Calculated properties

r²SCAN run on wurtzite aluminum arsenide(10-10) surface (P6_3mc), 13.9 Å film finished: ionization energy = 5.58 eV; vs expt.: AlAs (F-43m): ionisation energy 6 eV
r²SCAN run on bcc rubidium, K at a substitutional site, on 1 of 32 sublattice sites finished: substitution energy = 0.02 eV
GGA-PBEsol run on MoCo, (101) slab, about 8 Å thick ({111} on the underlying cubic axes), with Ni for the outermost Co finished: mean distance to the nearest neighbour = 2.530 Å, height between the outermost atoms = 6.336 Å, distance from a replaced site to the nearest atom of the rest of the film = 2.531 Å
GGA-PBE run on orthorhombic FeNiB2(100) surface (Pmn2_1), 4.6 Å film (remark: doubtful) finished: density of states within about 0.2 eV of the Fermi level = 0.465 states/eV per atom